{"compound": "Co2RhW", "space_group": "P4/mmm, no. 123", "method": "DFT-PBE", "lowest Γ-point phonon frequency excluding acoustic modes (imaginary reported as negative) [cm^-1]": 104.0}